Relaxed structures from a DFT study of SiCl4 adsorbed on Si-terminated IrSi(011) (axes b < a < c) precovered with 3.8 PF3 per nm²

They can include metastable forms and reference structures, such as a clean host or a free molecule. Learned potentials proposed many of the starting structures, and made any amorphous part.

A slab (Cl4F18Ir48P6Si49), relaxed in rev-vdW-DF2 with the first 48 atoms held:
125
Lattice="13.176 0 0 -5.5698 11.9409 0 0 0 27.5" pbc="T T F"
Si 6.923 2.416 6
Si -0.296 2.818 6
Si 2.237 5.401 6
Si 8.194 5.803 6
Si -2.449 8.386 6
Si 3.507 8.788 6
Si 6.04 11.371 6
Si -1.179 11.774 6
Ir 0.398 0.6 6.788
Ir 4.62 2.107 6.788
Ir 8.888 3.585 6.788
Ir -0.066 5.092 6.788
Ir 4.201 6.571 6.788
Ir 8.423 8.078 6.788
Ir -0.485 9.556 6.788
Ir 3.737 11.063 6.788
Ir 6.696 0.194 7.05
Ir 10.963 1.672 7.05
Ir 2.009 3.179 7.05
Ir 6.277 4.657 7.05
Ir -2.677 6.164 7.05
Ir 1.59 7.643 7.05
Ir 5.812 9.15 7.05
Ir -3.096 10.628 7.05
Si 2.703 0.961 7.837
Si 8.66 1.364 7.837
Si 11.193 3.947 7.837
Si 3.973 4.349 7.837
Si 6.506 6.932 7.837
Si -0.713 7.334 7.837
Si 1.82 9.917 7.837
Si 7.777 10.319 7.837
Si 12.434 0.724 8.916
Si 5.215 1.126 8.916
Si 7.747 3.709 8.916
Si 0.528 4.111 8.916
Si 3.061 6.694 8.916
Si 9.018 7.096 8.916
Si -1.625 9.68 8.916
Si 4.331 10.082 8.916
Ir 10.131 0.415 9.704
Ir 1.222 1.894 9.704
Ir 5.444 3.401 9.704
Ir 9.712 4.879 9.704
Ir 0.758 6.386 9.704
Ir 5.025 7.864 9.704
Ir -3.929 9.371 9.704
Ir 0.339 10.849 9.704
Ir 3.301 0.001 9.892
Ir 7.538 1.51 9.912
Ir -1.381 2.986 9.904
Ir 2.849 4.497 9.913
Ir 7.109 5.965 9.91
Ir -1.84 7.466 9.906
Ir 2.422 8.955 9.913
Ir 6.649 10.45 9.898
Si 3.525 2.275 10.714
Si 4.83 5.641 10.73
Si 9.473 2.681 10.782
Si -1.148 5.235 10.776
Si 7.347 8.215 10.779
Si 0.092 8.634 10.76
Si 2.679 11.2 10.767
Si -4.611 11.645 10.769
Si 3.88 8.145 11.845
Si -0.789 11.077 11.831
Si 5.311 11.428 11.848
Si 0.078 2.145 11.871
Si 6.195 2.508 11.858
Si 8.57 5.136 11.876
Si 1.416 5.463 11.869
Si -3.202 8.418 11.853
Ir 6.904 0.265 12.506
Ir 10.96 1.876 12.525
Ir -2.503 6.237 12.545
Ir 1.563 7.845 12.526
Ir 5.997 9.237 12.529
Ir -3.109 10.817 12.471
Ir 2.161 3.259 12.561
Ir 6.312 4.843 12.602
Ir 4.225 1.319 12.76
Ir 3.662 5.86 12.769
Ir 8.333 2.834 13.228
Ir -0.478 4.316 13.182
Ir 8.012 7.285 13.195
Ir -1.032 8.883 13.204
Ir 3.327 10.226 13.227
Ir 7.463 11.847 13.184
Si 8.226 9.615 13.337
Si 9.149 0.614 13.363
Si 1.927 1.055 13.369
Si 4.412 3.62 13.369
Si 10.349 4.045 13.422
Si -0.288 6.658 13.419
Si 5.624 7.032 13.366
Si 0.988 10.047 13.351
P -1.672 9.432 15.237
P 7.663 2.579 15.321
P 0.043 3.971 15.289
P 8.319 6.826 15.328
P 3.435 9.484 15.312
P 6.937 11.815 15.332
F -1.26 10.874 15.734
F 4.503 8.437 15.829
F -3.157 9.458 15.796
F 7.375 1.131 15.898
F 0.653 2.642 15.885
F 6.357 3.253 15.891
F 1.1 4.967 15.907
F 9.764 6.64 15.943
F 2.172 8.758 15.938
F 11.538 0.937 15.989
F 7.652 5.57 16.011
F 6.289 10.527 15.98
F 0.525 0.003 16.357
F 8.669 3.033 16.446
F -1.085 4.174 16.379
F 7.787 7.898 16.358
F -1.038 8.62 16.434
F 3.609 10.564 16.444
Cl 3.643 1.949 16.916
Cl 4.105 5.266 16.893
Si 3.819 3.623 18.07
Cl 2.113 3.865 19.152
Cl 5.411 3.407 19.317

A slab (Cl4F18Ir48P6Si49), relaxed in rev-vdW-DF2 with the first 48 atoms held:
125
Lattice="13.176 0 0 -5.5698 11.9409 0 0 0 27.5" pbc="T T F"
Si 6.923 2.416 6
Si -0.296 2.818 6
Si 2.237 5.401 6
Si 8.194 5.803 6
Si -2.449 8.386 6
Si 3.507 8.788 6
Si 6.04 11.371 6
Si -1.179 11.774 6
Ir 0.398 0.6 6.788
Ir 4.62 2.107 6.788
Ir 8.888 3.585 6.788
Ir -0.066 5.092 6.788
Ir 4.201 6.571 6.788
Ir 8.423 8.078 6.788
Ir -0.485 9.556 6.788
Ir 3.737 11.063 6.788
Ir 6.696 0.194 7.05
Ir 10.963 1.672 7.05
Ir 2.009 3.179 7.05
Ir 6.277 4.657 7.05
Ir -2.677 6.164 7.05
Ir 1.59 7.643 7.05
Ir 5.812 9.15 7.05
Ir -3.096 10.628 7.05
Si 2.703 0.961 7.837
Si 8.66 1.364 7.837
Si 11.193 3.947 7.837
Si 3.973 4.349 7.837
Si 6.506 6.932 7.837
Si -0.713 7.334 7.837
Si 1.82 9.917 7.837
Si 7.777 10.319 7.837
Si 12.434 0.724 8.916
Si 5.215 1.126 8.916
Si 7.747 3.709 8.916
Si 0.528 4.111 8.916
Si 3.061 6.694 8.916
Si 9.018 7.096 8.916
Si -1.625 9.68 8.916
Si 4.331 10.082 8.916
Ir 10.131 0.415 9.704
Ir 1.222 1.894 9.704
Ir 5.444 3.401 9.704
Ir 9.712 4.879 9.704
Ir 0.758 6.386 9.704
Ir 5.025 7.864 9.704
Ir -3.929 9.371 9.704
Ir 0.339 10.849 9.704
Ir 3.301 0.001 9.892
Ir 7.538 1.51 9.913
Ir -1.381 2.986 9.905
Ir 2.849 4.497 9.913
Ir 7.109 5.965 9.909
Ir -1.84 7.466 9.906
Ir 2.421 8.955 9.912
Ir 6.649 10.45 9.898
Si 3.525 2.275 10.714
Si 4.83 5.641 10.729
Si 9.473 2.681 10.782
Si -1.148 5.235 10.776
Si 7.347 8.215 10.779
Si 0.092 8.634 10.76
Si 2.679 11.2 10.768
Si -4.611 11.645 10.769
Si 3.879 8.146 11.845
Si -0.789 11.077 11.831
Si 5.311 11.428 11.847
Si 0.078 2.144 11.87
Si 6.195 2.508 11.858
Si 8.57 5.137 11.876
Si 1.416 5.463 11.869
Si -3.202 8.418 11.853
Ir 6.904 0.265 12.506
Ir 10.96 1.876 12.525
Ir -2.503 6.237 12.545
Ir 1.562 7.845 12.526
Ir 5.996 9.238 12.528
Ir -3.109 10.817 12.472
Ir 2.161 3.259 12.561
Ir 6.311 4.843 12.601
Ir 4.225 1.319 12.76
Ir 3.662 5.86 12.768
Ir 8.332 2.834 13.228
Ir -0.479 4.316 13.181
Ir 8.011 7.285 13.194
Ir -1.032 8.884 13.204
Ir 3.327 10.226 13.227
Ir 7.463 11.847 13.184
Si 8.226 9.615 13.337
Si 9.149 0.614 13.363
Si 1.927 1.056 13.369
Si 4.412 3.62 13.368
Si 10.348 4.046 13.422
Si -0.288 6.658 13.419
Si 5.623 7.032 13.365
Si 0.988 10.047 13.351
P -1.673 9.432 15.237
P 7.663 2.58 15.321
P 0.039 3.969 15.289
P 8.313 6.825 15.328
P 3.436 9.485 15.312
P 6.938 11.817 15.332
F -1.266 10.875 15.734
F 4.507 8.441 15.828
F -3.159 9.453 15.795
F 7.385 1.131 15.901
F 0.664 2.646 15.883
F 6.352 3.246 15.889
F 1.083 4.976 15.913
F 9.756 6.631 15.945
F 2.175 8.756 15.938
F 11.542 0.942 15.988
F 7.638 5.573 16.01
F 6.289 10.531 15.982
F 0.527 0.003 16.356
F 8.666 3.043 16.446
F -1.094 4.155 16.377
F 7.786 7.9 16.358
F -1.036 8.622 16.434
F 3.607 10.565 16.444
Cl 4.096 5.274 16.847
Cl 3.643 1.958 16.958
Si 3.813 3.663 18.067
Cl 2.105 3.93 19.14
Cl 5.404 3.489 19.322

A slab (Cl4F18Ir48P6Si49), relaxed in rev-vdW-DF2 with the first 48 atoms held:
125
Lattice="13.176 0 0 -5.5698 11.9409 0 0 0 27.5" pbc="T T F"
Si 6.923 2.416 6
Si -0.296 2.818 6
Si 2.237 5.401 6
Si 8.194 5.803 6
Si -2.449 8.386 6
Si 3.507 8.788 6
Si 6.04 11.371 6
Si -1.179 11.774 6
Ir 0.398 0.6 6.788
Ir 4.62 2.107 6.788
Ir 8.888 3.585 6.788
Ir -0.066 5.092 6.788
Ir 4.201 6.571 6.788
Ir 8.423 8.078 6.788
Ir -0.485 9.556 6.788
Ir 3.737 11.063 6.788
Ir 6.696 0.194 7.05
Ir 10.963 1.672 7.05
Ir 2.009 3.179 7.05
Ir 6.277 4.657 7.05
Ir -2.677 6.164 7.05
Ir 1.59 7.643 7.05
Ir 5.812 9.15 7.05
Ir -3.096 10.628 7.05
Si 2.703 0.961 7.837
Si 8.66 1.364 7.837
Si 11.193 3.947 7.837
Si 3.973 4.349 7.837
Si 6.506 6.932 7.837
Si -0.713 7.334 7.837
Si 1.82 9.917 7.837
Si 7.777 10.319 7.837
Si 12.434 0.724 8.916
Si 5.215 1.126 8.916
Si 7.747 3.709 8.916
Si 0.528 4.111 8.916
Si 3.061 6.694 8.916
Si 9.018 7.096 8.916
Si -1.625 9.68 8.916
Si 4.331 10.082 8.916
Ir 10.131 0.415 9.704
Ir 1.222 1.894 9.704
Ir 5.444 3.401 9.704
Ir 9.712 4.879 9.704
Ir 0.758 6.386 9.704
Ir 5.025 7.864 9.704
Ir -3.929 9.371 9.704
Ir 0.339 10.849 9.704
Ir 3.302 0 9.895
Ir 7.538 1.51 9.912
Ir -1.381 2.985 9.904
Ir 2.849 4.497 9.912
Ir 7.109 5.966 9.909
Ir -1.839 7.467 9.905
Ir 2.422 8.955 9.909
Ir 6.65 10.449 9.902
Si 3.524 2.275 10.711
Si 4.83 5.642 10.727
Si 9.474 2.68 10.782
Si -1.143 5.231 10.782
Si 7.345 8.215 10.784
Si 0.091 8.636 10.756
Si 2.679 11.2 10.763
Si -4.61 11.645 10.772
Si 3.883 8.139 11.842
Si -3.202 8.421 11.849
Si -0.788 11.073 11.835
Si 5.312 11.427 11.846
Si 0.076 2.149 11.877
Si 6.195 2.504 11.856
Si 8.565 5.139 11.873
Si 1.413 5.459 11.871
Ir 6.903 0.261 12.502
Ir 10.961 1.884 12.529
Ir -2.504 6.239 12.533
Ir 1.559 7.851 12.513
Ir 5.994 9.232 12.543
Ir -3.111 10.816 12.481
Ir 2.159 3.256 12.552
Ir 6.308 4.843 12.596
Ir 4.223 1.317 12.757
Ir 3.658 5.858 12.764
Ir 8.326 2.833 13.229
Ir -0.475 4.325 13.205
Ir 8.013 7.284 13.195
Ir -1.031 8.889 13.211
Ir 3.329 10.23 13.209
Ir 7.456 11.847 13.183
Si 8.227 9.612 13.341
Si 9.145 0.619 13.355
Si 1.923 1.057 13.375
Si 4.41 3.618 13.361
Si 10.345 4.048 13.411
Si -0.292 6.665 13.404
Si 5.622 7.026 13.381
Si 0.994 10.045 13.368
P -1.67 9.448 15.241
P 7.616 2.57 15.31
P 8.362 6.799 15.316
P 3.517 9.495 15.287
P 6.894 11.854 15.321
P -0.107 4.055 15.361
F -1.279 10.902 15.72
F 2.723 8.211 15.752
F -3.15 9.456 15.812
F 10.991 0.173 15.854
F 7.25 1.129 15.851
F 1.159 3.32 15.943
F 6.331 3.293 15.87
F 9.822 6.647 15.907
F 4.903 9.103 15.931
F 7.752 5.505 15.982
F 0.081 5.406 16.173
F 7.199 10.579 16.204
F 0.02 0.946 16.26
F -1.203 3.421 16.309
F 7.814 7.823 16.382
F -1.009 8.662 16.441
F 3.027 10.466 16.428
F 8.622 2.955 16.46
Cl 3.786 5.159 16.648
Cl 3.735 1.843 17.122
Si 3.779 3.663 18.042
Cl 5.464 3.806 19.173
Cl 2.135 3.866 19.222

A slab (Cl4F18Ir48P6Si49), relaxed in rev-vdW-DF2 with the first 48 atoms held:
125
Lattice="13.176 0 0 -5.5698 11.9409 0 0 0 27.5" pbc="T T F"
Si 6.923 2.416 6
Si -0.296 2.818 6
Si 2.237 5.401 6
Si 8.194 5.803 6
Si -2.449 8.386 6
Si 3.507 8.788 6
Si 6.04 11.371 6
Si -1.179 11.774 6
Ir 0.398 0.6 6.788
Ir 4.62 2.107 6.788
Ir 8.888 3.585 6.788
Ir -0.066 5.092 6.788
Ir 4.201 6.571 6.788
Ir 8.423 8.078 6.788
Ir -0.485 9.556 6.788
Ir 3.737 11.063 6.788
Ir 6.696 0.194 7.05
Ir 10.963 1.672 7.05
Ir 2.009 3.179 7.05
Ir 6.277 4.657 7.05
Ir -2.677 6.164 7.05
Ir 1.59 7.643 7.05
Ir 5.812 9.15 7.05
Ir -3.096 10.628 7.05
Si 2.703 0.961 7.837
Si 8.66 1.364 7.837
Si 11.193 3.947 7.837
Si 3.973 4.349 7.837
Si 6.506 6.932 7.837
Si -0.713 7.334 7.837
Si 1.82 9.917 7.837
Si 7.777 10.319 7.837
Si 12.434 0.724 8.916
Si 5.215 1.126 8.916
Si 7.747 3.709 8.916
Si 0.528 4.111 8.916
Si 3.061 6.694 8.916
Si 9.018 7.096 8.916
Si -1.625 9.68 8.916
Si 4.331 10.082 8.916
Ir 10.131 0.415 9.704
Ir 1.222 1.894 9.704
Ir 5.444 3.401 9.704
Ir 9.712 4.879 9.704
Ir 0.758 6.386 9.704
Ir 5.025 7.864 9.704
Ir -3.929 9.371 9.704
Ir 0.339 10.849 9.704
Ir 3.302 0 9.895
Ir 7.538 1.51 9.912
Ir -1.381 2.985 9.904
Ir 2.849 4.497 9.911
Ir 7.109 5.966 9.909
Ir -1.84 7.466 9.905
Ir 2.422 8.954 9.909
Ir 6.65 10.449 9.902
Si 3.524 2.275 10.71
Si 4.83 5.642 10.729
Si 9.474 2.68 10.781
Si -1.143 5.231 10.782
Si 7.344 8.215 10.784
Si 0.091 8.636 10.757
Si 2.68 11.199 10.763
Si -4.61 11.645 10.772
Si 3.884 8.139 11.843
Si -3.201 8.42 11.849
Si -0.788 11.073 11.835
Si 5.311 11.427 11.847
Si 0.075 2.149 11.876
Si 6.194 2.505 11.856
Si 8.564 5.14 11.872
Si 1.412 5.459 11.872
Ir 6.903 0.26 12.5
Ir 10.96 1.883 12.528
Ir -2.504 6.238 12.534
Ir 1.559 7.85 12.514
Ir 5.994 9.232 12.544
Ir -3.11 10.816 12.479
Ir 2.159 3.256 12.55
Ir 6.308 4.843 12.598
Ir 4.222 1.318 12.756
Ir 3.658 5.859 12.766
Ir 8.324 2.83 13.23
Ir -0.477 4.324 13.204
Ir 8.014 7.285 13.196
Ir -1.03 8.889 13.213
Ir 3.33 10.23 13.211
Ir 7.457 11.847 13.184
Si 8.228 9.613 13.339
Si 9.145 0.618 13.357
Si 1.923 1.057 13.374
Si 4.409 3.618 13.36
Si 10.342 4.047 13.41
Si -0.292 6.664 13.408
Si 5.624 7.026 13.384
Si 0.994 10.044 13.366
P -1.671 9.464 15.238
P 7.602 2.567 15.307
P 8.392 6.803 15.312
P 3.51 9.5 15.291
P 6.9 11.845 15.324
P -0.12 4.037 15.36
F -1.267 10.919 15.707
F 7.185 1.133 15.83
F 2.687 8.236 15.766
F -3.151 9.491 15.81
F 11.005 0.193 15.862
F 1.153 3.313 15.939
F 6.343 3.329 15.874
F 9.861 6.704 15.892
F 4.889 9.076 15.931
F 7.841 5.484 15.979
F 0.041 5.38 16.19
F 7.178 10.555 16.194
F 0.054 0.911 16.27
F -1.211 3.372 16.292
F 7.814 7.802 16.386
F -1.016 8.682 16.444
F 3.048 10.487 16.43
F 8.619 2.904 16.463
Cl 3.766 5.165 16.653
Cl 3.74 1.846 17.106
Si 3.768 3.66 18.039
Cl 2.12 3.841 19.217
Cl 5.449 3.807 19.174

A slab (Cl4F18Ir48P6Si49), relaxed in rev-vdW-DF2 with the first 48 atoms held:
125
Lattice="13.176 0 0 -5.5698 11.9409 0 0 0 27.5" pbc="T T F"
Si 6.923 2.416 6
Si -0.296 2.818 6
Si 2.237 5.401 6
Si 8.194 5.803 6
Si -2.449 8.386 6
Si 3.507 8.788 6
Si 6.04 11.371 6
Si -1.179 11.774 6
Ir 0.398 0.6 6.788
Ir 4.62 2.107 6.788
Ir 8.888 3.585 6.788
Ir -0.066 5.092 6.788
Ir 4.201 6.571 6.788
Ir 8.423 8.078 6.788
Ir -0.485 9.556 6.788
Ir 3.737 11.063 6.788
Ir 6.696 0.194 7.05
Ir 10.963 1.672 7.05
Ir 2.009 3.179 7.05
Ir 6.277 4.657 7.05
Ir -2.677 6.164 7.05
Ir 1.59 7.643 7.05
Ir 5.812 9.15 7.05
Ir -3.096 10.628 7.05
Si 2.703 0.961 7.837
Si 8.66 1.364 7.837
Si 11.193 3.947 7.837
Si 3.973 4.349 7.837
Si 6.506 6.932 7.837
Si -0.713 7.334 7.837
Si 1.82 9.917 7.837
Si 7.777 10.319 7.837
Si 12.434 0.724 8.916
Si 5.215 1.126 8.916
Si 7.747 3.709 8.916
Si 0.528 4.111 8.916
Si 3.061 6.694 8.916
Si 9.018 7.096 8.916
Si -1.625 9.68 8.916
Si 4.331 10.082 8.916
Ir 10.131 0.415 9.704
Ir 1.222 1.894 9.704
Ir 5.444 3.401 9.704
Ir 9.712 4.879 9.704
Ir 0.758 6.386 9.704
Ir 5.025 7.864 9.704
Ir -3.929 9.371 9.704
Ir 0.339 10.849 9.704
Ir 7.537 1.5 9.906
Ir -1.381 2.987 9.897
Ir 2.851 4.497 9.915
Ir 7.108 5.968 9.902
Ir -1.84 7.474 9.915
Ir 2.417 8.946 9.903
Ir 6.651 10.45 9.903
Ir -2.267 11.936 9.897
Si 3.532 2.263 10.699
Si -1.174 5.261 10.726
Si 9.457 2.694 10.771
Si 4.791 5.665 10.785
Si 7.353 8.213 10.783
Si 0.111 8.626 10.78
Si 2.677 11.187 10.76
Si -4.595 11.626 10.765
Si 6.216 2.492 11.83
Si -0.79 11.032 11.848
Si 5.304 11.413 11.847
Si 0.102 2.1 11.853
Si 8.576 5.134 11.875
Si 1.502 5.481 11.854
Si 3.873 8.116 11.859
Si -3.219 8.43 11.88
Ir 6.889 0.246 12.495
Ir 10.943 1.875 12.487
Ir 2.172 3.247 12.522
Ir 6.281 4.879 12.532
Ir 5.989 9.219 12.527
Ir -3.11 10.814 12.51
Ir -2.532 6.247 12.593
Ir 1.603 7.842 12.56
Ir 4.237 1.303 12.749
Ir -0.481 4.301 12.772
Ir 8.31 2.861 13.198
Ir 3.63 5.814 13.222
Ir 8.008 7.296 13.211
Ir -1.026 8.838 13.17
Ir 3.35 10.27 13.209
Ir 7.461 11.864 13.164
Si 9.122 0.652 13.322
Si 4.451 3.574 13.314
Si 1.948 1.056 13.384
Si 10.387 4.035 13.416
Si -0.252 6.569 13.379
Si 5.645 7.034 13.4
Si 8.21 9.633 13.397
Si 1.008 10.021 13.384
P 12.445 0.411 15.236
P 7.566 2.657 15.28
P 2.909 5.572 15.304
P -1.557 9.172 15.282
P 3.663 9.758 15.329
P 8.221 6.832 15.356
F 10.963 0.403 15.808
F -0.341 1.85 15.755
F 6.189 3.267 15.771
F 1.569 6.211 15.847
F 7.328 1.218 15.889
F 2.643 4.121 15.874
F -3.023 9.361 15.851
F 5.092 9.452 15.931
F -0.928 10.463 15.937
F 7.359 5.697 16.039
F 9.609 6.457 16.009
F 2.901 8.537 15.979
F 8.483 3.21 16.438
F 7.82 7.986 16.356
F -1.056 8.137 16.365
F 3.214 10.828 16.395
F 7.534 11.526 16.412
F 3.878 6.052 16.452
Cl 3.104 1.143 16.829
Si 4.049 1.431 18.616
Cl 5.674 0.213 18.722
Cl 4.639 3.372 18.764
Cl 2.759 0.99 20.125
